Crystal & Space group & Case & experiment & Method & Remark & Result \\
\hline
magnesium beryllium zinc oxide MgBeZn2O4 & I-42m & - & - & SevenNet-l3i5 (machine-learned potential) & - & softest optical mode frequency at q = 0 (negative if unstable) 162.7 cm⁻¹ \\
Mg-La-Au-Zn compound MgLaAu2Zn2 & P-3m1 & - & - & hybrid DFT (HSE06) & - & softest optical mode frequency at q = 0 (negative if unstable) 55.55 cm⁻¹ \\
Ag2Ga2S3Te & C2 & -1.5% biaxial strain in the (001) plane & - & hybrid DFT (HSE06) & - & softest optical mode frequency at q = 0 (negative if unstable) 30.39 cm⁻¹ \\
In5GaP4Sb2 & C222 & +1% [010] uniaxial strain & - & DFT (PBEsol) & - & softest optical mode frequency at q = 0 (negative if unstable) 42.66 cm⁻¹ \\
Y-Ru-Mg compound Y2RuMg & P4/mmm & - & - & DFT (PBEsol) & - & softest optical mode frequency at q = 0 (negative if unstable) 84.56 cm⁻¹; phonon resistivity ρ_ph perpendicular to c at T = 300 K 29.04 micro-ohm cm; phonon-induced electrical resistivity in the c direction at 300 K 19.89 micro-ohm cm; total EPC strength λ 0.296; mean free path of electrons at 300 K 7.122 nm \\
Mo-Pt-Rh compound Mo4Pt3Rh & Cmm2 & - & - & PET-OMat-S (machine-learned potential) & - & softest optical mode frequency at q = 0 (negative if unstable) 97.70 cm⁻¹ \\
V-Cu-Ga compound VCuGa2 & P4/mmm & - & - & PET-OMAD-S (machine-learned potential) & - & softest optical mode frequency at q = 0 (negative if unstable) 144.6 cm⁻¹ \\
titanium nickel silicide TiNiSi4 & R-3m & - & - & PET-OMat-S (machine-learned potential) & - & softest optical mode frequency at q = 0 (negative if unstable) 158.9 cm⁻¹ \\
Nb-Pt-Al compound Nb2PtAl3 & Cmmm & +2% (001) biaxial strain & - & DFT (r2SCAN) & - & softest optical mode frequency at q = 0 (negative if unstable) 66.51 cm⁻¹ \\
GeNb3C3Sn & Pmm2 & +1.5% (001) biaxial strain & - & rVV10 & - & softest optical mode frequency at q = 0 (negative if unstable) 39.60 cm⁻¹ \\
OF2 & I41/amd & at 0.5 GPa & - & rVV10 & - & softest optical mode frequency at q = 0 (negative if unstable) 25.98 cm⁻¹ \\
GaAl3As3Sb & P3m1 & +2.4% (0001) biaxial strain, out-of-plane dimension fixed & - & DFT (PBEsol) & - & softest optical mode frequency at q = 0 (negative if unstable) 44.12 cm⁻¹ \\
Ta-Nb-Cu-Al compound TaNbCuAl3 & R3m & - & - & DFT (PBEsol) & - & softest optical mode frequency at q = 0 (negative if unstable) 122.7 cm⁻¹ \\
ZnScAsSe & R3m & - & - & DFT (r2SCAN) & - & softest optical mode frequency at q = 0 (negative if unstable) 44.07 cm⁻¹ \\
Mg2Mn5STe6 & R3m & - & - & PET-OMat-S (machine-learned potential) & not the ground state & softest optical mode frequency at q = 0 (negative if unstable) 17.37 cm⁻¹ \\
GeTe3 & P4/mmm & - & - & SevenNet-0 (machine-learned potential) & - & softest optical mode frequency at q = 0 (negative if unstable) -81.48 cm⁻¹ \\
magnesium metasilicate post-perovskite & Cmcm & +2% [010] uniaxial strain & unstrained MgSiO3 (enstatite, Pbca): thermal conductivity 4.5 W/(m K) (298 K, average of literature measurements, mostly 20-35 C) & DFT (r2SCAN) & - & softest optical mode frequency at q = 0 (negative if unstable) 188.0 cm⁻¹; mean κ_lat (T = 300 K) 14.39 W/m·K; directionally averaged lattice thermal conductivity at 300 K without isotope scattering 14.58 W/m·K \\
YHf2N3 & P-3m1 & +2% uniaxial strain along [0001] & - & SevenNet-0 (machine-learned potential) & - & softest optical mode frequency at q = 0 (negative if unstable) 79.03 cm⁻¹ \\
Zr-Zn-Sn compound ZrZnSn2 & P4/mmm & - & - & DFT (PBEsol) & - & softest optical mode frequency at q = 0 (negative if unstable) 73.24 cm⁻¹ \\
Bi4Sb2S3 & P-3m1 & +2.25% (0001) biaxial strain & - & rVV10 & - & softest optical mode frequency at q = 0 (negative if unstable) -74.20 cm⁻¹ \\
niobium titanium silicide NbTiSi & I4/mmm & - & - & DFT (PBEsol) & - & softest optical mode frequency at q = 0 (negative if unstable) 135.6 cm⁻¹ \\
magnesium molybdenum selenide MgMoSe4 & C2/c & +3% (010) biaxial strain, out-of-plane dimension fixed & - & r2SCAN+rVV10 & - & softest optical mode frequency at q = 0 (negative if unstable) -34.75 cm⁻¹ \\
Sr-Mg-Zn-Ga compound SrMgZnGa2 & I-4m2 & +1.5% (110) biaxial strain, out-of-plane dimension fixed & - & HISS & - & softest optical mode frequency at q = 0 (negative if unstable) 93.72 cm⁻¹ \\
Ga3Al2PAs4 & R3m & -0.8% [11-20] uniaxial strain & - & hybrid DFT (HSE06) & - & softest optical mode frequency at q = 0 (negative if unstable) 48.94 cm⁻¹ \\
Ag-Cu-Al compound Ag3CuAl4 & P4/mmm & - & - & MACE-MPA-0 (machine-learned potential) & - & softest optical mode frequency at q = 0 (negative if unstable) 27.43 cm⁻¹ \\
TaWGeSi3 & P4mm & - & - & PET-MAD-S 1.6 (machine-learned potential) & - & softest optical mode frequency at q = 0 (negative if unstable) 133.0 cm⁻¹ \\
calcium stannate & Cmcm & - & CaSnO3 (Pnma): thermal conductivity 0.0333 W/(cm K) (338.6 K, specimen density 5.08 g/cm3, 0.57% water absorption) & DFT (PBEsol) & - & softest optical mode frequency at q = 0 (negative if unstable) 84.55 cm⁻¹; mean κ_lat (T = 300 K) 10.91 W/m·K; directionally averaged lattice thermal conductivity at 300 K without isotope scattering 11.09 W/m·K \\
yttrium nickel tin silicide Y2Ni4SnSi3 & Amm2 & - & - & PET-OMat-S (machine-learned potential) & - & softest optical mode frequency at q = 0 (negative if unstable) 92.46 cm⁻¹ \\
SiSe2F5 & C2/m & [100]–[010] shear strain: +1.5% & - & rVV10 & - & softest optical mode frequency at q = 0 (negative if unstable) 50.09 cm⁻¹ \\
LaP2O4I & P4/mmm & - & - & DFT (PBEsol) & - & softest optical mode frequency at q = 0 (negative if unstable) -477.3 cm⁻¹ \\
lanthanum aluminum silicide LaAl2Si2 & P-3m1 & +3% (0001) biaxial strain & - & DFT (PBEsol) & - & softest optical mode frequency at q = 0 (negative if unstable) 126.7 cm⁻¹ \\
BAl6P6As & R3m & - & - & revPBE0 & - & softest optical mode frequency at q = 0 (negative if unstable) 54.19 cm⁻¹ \\